Calculated properties

r²SCAN+rVV10 predicts that LiBaBr3 (Cmcm) has a density of 4.49 g/cm³, an energy above competing phases of 22 meV/atom and a cohesive energy of 3.87 eV/atom.
DFT (PBEsol) gives Sr5Au4 (P21/c) a density of 7.51 g/cm³ and a states at Fermi level of 0.52 per eV per atom.